First-principles data

PET-MAD-S 1.6 (machine-learned potential) gives fluorite TiO2 in Fm-3m a lowest Γ-point phonon frequency excluding acoustic modes (imaginary reported as negative) of -81.50 cm-1. PET-MAD-S 1.6 (machine-learned potential) predicts that C7 Nb3 Ta4 in R-3m has a lowest Γ-point phonon frequency excluding acoustic modes (imaginary reported as negative) of 62.19 cm-1. rigid-ion Morse (force field) gives MnZrO3 in R3c a lowest Γ-point phonon frequency excluding acoustic modes (imaginary reported as negative) of 139.1 cm-1. SevenNet-l3i5 (machine-learned potential) predicts that Ca2 O6 Ru1 Sn1 in P4/mmm has a lowest Γ-point phonon frequency excluding acoustic modes (imaginary reported as negative) of -149.4 cm-1. PET-OMAD-S (machine-learned potential) predicts that In4PAsSb2 in R3m has a lowest Γ-point phonon frequency excluding acoustic modes (imaginary reported as negative) of 27.65 cm-1. GGA-PBEsol gives Ba2 Br1 Cu1 O2 in R-3m (keeping the Sr2CuO2Br lattice) a lowest Γ-point phonon frequency excluding acoustic modes (imaginary reported as negative) of 52.80 cm-1. r2SCAN meta-GGA gives As1 B3 P2 in I-4m2 (under uniaxial strain of -1% in the [100] direction) a lowest Γ-point phonon frequency excluding acoustic modes (imaginary reported as negative) of 220.6 cm-1. PET-OMat-S (machine-learned potential) gives Hf3 O8 W1 in Amm2 a lowest Γ-point phonon frequency excluding acoustic modes (imaginary reported as negative) of 90.49 cm-1.